PET-OMat-S (machine-learned potential) predicts that AlIn$_{5}$P$_{6}$ [P$\bar{3}$1m] (remark: doubtful: the cell and its end members may not have kept one structure) has a ΔE$_{mix}$ vs. P63/mmc AlP and P63/mmc InP of 29.27 meV per atom.